Calculated properties

## GaBiO4 [P3121], +1.5% biaxial strain in the (0001) plane
DFT-PBE results
electron effective mass m*: 0.41 m_0

## Hg2Zn2S3Se [P3m1]
DFT-PBEsol results
remark: doubtful: the gap is so narrow that the bands may be inverted
electron effective mass m*: 0.04 m_0

## orthorhombic CdZn₆O₇ [Imm2, No. 44], +2.4% biaxial strain in the (010) plane
DFT-PBEsol results
remark: doubtful: the gap is so narrow that the bands may be inverted
electron effective mass m*: 0.07 m_0

## monoclinic Zr₃Si₃N₈ [Pm, No. 6]
DFT-PBEsol results
electron effective mass m*: 0.91 m_0

## beta-Si3N4 [P63/m], +2.25% biaxial strain in the (11-20) plane, other dimensions held
PBE+D3(BJ) results
electron effective mass m*: 0.50 m_0
lab value: Si3N4 (amorphous): electron mass = 0.5 m_e (film, approximate value)

## orthorhombic TaNbO₅ [Pmc2₁, No. 26], -1.5% uniaxial strain along [010]
DFT-PBE results
electron effective mass m*: 0.75 m_0

## Rb4ZrSe4 [P-43m], +1% biaxial strain in the (110) plane
DFT-PBEsol results
electron effective mass m*: 0.44 m_0

## BaPbHf2O6 [Cm]
DFT-PBEsol results
remark: doubtful: it relaxed to a cell whose proportions differ from the given one's by over 8%
electron effective mass m*: 0.95 m_0

## monoclinic GaAlBN₃ [Cm, No. 8]
DFT-r2SCAN results
electron effective mass m*: 0.35 m_0

## tetragonal Al₄P₃As [I4̄2m, No. 121], +0.5% biaxial strain in the (001) plane
DFT-PBEsol results
electron effective mass m*: 0.30 m_0

## polar orthorhombic ZrO₂, +0.5% biaxial strain in the (001) plane
DFT-r2SCAN results
remark: doubtful
electron effective mass m*: 1.94 m_0

## rhombohedral H₂TaNbO₆ [R3̄, No. 148]
DFT-PBEsol results
electron effective mass m*: 0.53 m_0